- SrRu2O6 (P-31m): HLE17 R(589 nm) 11.05 %, n(589 nm) 1.794, Im(ñ) at 589 nm 0.510, n(193 nm) 2.716, Im(ñ) at 193 nm 1.683
- RuAl2 (I4/mmm, no. 139), aluminum-site bismuth, 1 out of 18: MVS R(589 nm) 40.30 %, n(589 nm) 4.308, Im(ñ) at 589 nm 0.830, n(193 nm) 2.231, Im(ñ) at 193 nm 2.622